Computed values

Formula, Symmetry, System, Functional, Remark, E_vac − EF [eV]
NpB12(001) surface, Fm-3m, 7.4 Å film, PBEsol+SOC, doubtful, 5.2
Ta2VW3(110) surface, P4/mmm, 8.9 Å film, r²SCAN, -, 4.8